Simulation summary

According to r2SCAN+rVV10, Tl2MgF4 (I4/mmm) has a magnetic moment per atom of 0.00 μB/atom.